alpha-quartz silica [P3221], carbon-for-silicon substitution neighboring a carbon-for-oxygen substitution, charge +1, spin 1/2, about C1 symmetry, nucleus: O with 2 Si at 1.60 to 1.62 Å, 2.79 Å from the atom with the most spin by PBEsol on HSE06 geometries => ¹⁷O hyperfine coupling (Axx + Ayy + Azz)/3 -2.60 MHz, ¹⁷O axial hyperfine parameter b with A∥ = a + 2b -3.25 MHz, ¹⁷O NQCC -4.61 MHz, spin density integrated over the atom's Voronoi cell 0.019 electrons
monoclinic hafnium oxide [P21/c], magnesium-for-hafnium substitution, charge -1, spin 1/2, about C1 symmetry, nucleus: O with 2 Hf at 1.98 to 2.00 Å and 1 Mg at 2.13 Å, 2.77 Å from the atom with the most spin by HSE (remark: this charge is never the stable one) => ¹⁷O hyperfine coupling (Axx + Ayy + Azz)/3 -3.13 MHz, ¹⁷O axial hyperfine parameter b with A∥ = a + 2b -4.02 MHz, ¹⁷O NQCC 1.17 MHz, electric field gradient asymmetry parameter 0.05, spin density integrated over the atom's Voronoi cell 0.021 electrons, spin-up minus spin-down s occupation in the atom's PAW sphere 0.001 electrons
sapphire (alumina), gallium-for-aluminum substitution, charge -1, spin 1/2, about C3 symmetry, nucleus: O with 3 Al at 1.80 to 1.91 Å and 1 Ga at 2.00 Å, 2.0 Å from the atom with the most spin, mean of 3 alike by PBEsol on HSE06 geometries (remark: this charge is never the stable one) => ¹⁷O hyperfine coupling (Axx + Ayy + Azz)/3 -150 MHz, ¹⁷O axial hyperfine parameter b with A∥ = a + 2b -14.6 MHz, ¹⁷O NQCC 1.81 MHz, spin density integrated over the atom's Voronoi cell 0.102 electrons